First-principles data

| Crystal | Symmetry | System | Functional | Remark | log₁₀ of the permeability Φ (atoms m⁻¹ s⁻¹) at 100 °C | log₁₀ of the permeability Φ (atoms m⁻¹ s⁻¹) at 400 °C | log₁₀ of the permeability Φ (atoms m⁻¹ s⁻¹) at 800 °C |
|---|---|---|---|---|---|---|---|
| molybdenum (Mo) | Im3̄m | He interstitial migration, p(He) = 1 bar, dilute-solution approximation, compound formation neglected | PBEsol + harmonic transition-state theory on rescaled r²SCAN geometries and vibrations | not checked against measurements; rough, as the barrier is comparable to kT | -55.3 | -23.4 | -8.6 |
| platinum dialuminide (PtAl₂) | Fm3̄m | Cl interstitial migration, at 1 bar Cl₂, assuming a dilute solution and no compound formation | r²SCAN+rVV10 + harmonic transition-state theory on rescaled r²SCAN geometries and vibrations | not checked against measurements; a lower, broken-up form of the interstitial isn't counted; an unconverged hop may be higher; the barrier differs much at the rougher settings that chose the path | -16.3 | -0.9 | 6.3 |
| Ni3Si | Pm-3m | F migration by the interstitial mechanism, under 1 bar each of HF and H2, as if the solution stayed dilute and no compound formed | PBEsol + harmonic transition-state theory on rescaled r²SCAN geometries and vibrations | not checked against measurements | -58.1 | -24.0 | -8.1 |
| tantalum(III) nitride (TaN) | P6̄m2 | He interstitial migration, maximum over directions, along [001], 1 bar of helium, treated as a dilute solid solution with no compound phases | r²SCAN+rVV10 + harmonic transition-state theory on rescaled r²SCAN geometries and vibrations | not checked against measurements | -68.7 | -31.0 | -13.5 |